DFT results

Task: estimate the GGA-PBEsol result for SnLa4Sb2 [I-42d, No. 122].
Answer: density of states within about 0.4 eV of the Fermi level 0.859 states/eV per atom

Q: What does SCAN+rVV10 give for the (11-20) surface of SnPbMgS3 [P3m1, No. 156] (film thickness 9.9 Å)?
A: The calculated smallest direct gap is 0.858 eV.

Q: What does GGA-PBEsol give for the (010) surface of HfTlSe2Cl [P21/m, No. 11] (film thickness 11.3 Å)?
A: The electron affinity is 3.99 eV.

Task: estimate the MACE-MPA-0 (machine-learned potential) result for the (11-20) surface of NiCoFe2 [R3m, No. 160] (film thickness 6.2 Å) (remark: doubtful: the cells may differ in a second way, such as a distortion that only some of them made, so their differences needn't come from the stated change).
Answer: surface energy 2.36 J/m2

Task: estimate the HISS result for the (101) surface of AlPd3 [I4/mcm, No. 140] (film thickness 6.7 Å) (remark: doubtful: it includes the strain energy of another functional's geometry).
Answer: surface energy 1.42 J/m2

Task: estimate the r2SCAN meta-GGA result for the (101) surface of WTaSi4 [P4/mmm, No. 123] (film thickness 12.0 Å).
Answer: surface energy 2.25 J/m2

Task: estimate the AM05 result for Ti4C3N [Pm-3m].
Answer: density of states within about 0.4 eV of the Fermi level 0.254 states/eV per atom

Q: What does GGA-PBEsol give for the (10-10) surface of InCoSc3 [P63/mmc, No. 194] (film thickness 5.9 Å)?
A: The calculated band gap is 0.00 eV.

Q: What does r2SCAN+D3(BJ)-ATM give for a neutral N vacancy defect in Mo3NbC2N2 [P-6m2, No. 187] (32-atom host supercell, chemical potentials taken from the elemental phases)?
A: The formation energy is 3.39 eV.

Task: estimate the GGA-PBEsol result for Al3ZnTi2 [P63/mmc, No. 194] (remark: without LO-TO splitting).
Answer: highest zone-center phonon frequency 535 cm-1

Task: estimate the HSE03 result for PtLa4 [I4/m, No. 87].
Answer: density of states within about 0.4 eV of the Fermi level 1.146 states/eV per atom

Q: What does r2SCAN meta-GGA give for NiGeO3 [R-3]?
A: The formation energy is -1.57 eV/atom.